Computed values

| crystal | case | method | d_min(La–H) [Å] | d_min(La–C) [Å] |
|---|---|---|---|---|
| gaseous LaH(tBu)2⁻ | doublet, rearranged, anion of: bis(tert-butyl)hydridolanthanum | ωB97X-D3(BJ) | 2.233 | 2.502 |